Simulation summary

We ran HSE06 hybrid DFT on the W_In defect in zinc-blende indium monophosphide (charge state q = 0, spin S = 1/2) (remark: from a small supercell, whose images affect the defect strongly) and found that its W self-force constant along the softest principal axis is 18.6 eV/Å², its middle eigenvalue of the on-site force-constant matrix of W is 19.3 eV/Å² and its on-site IFC of W (stiffest axis) is 19.3 eV/Å².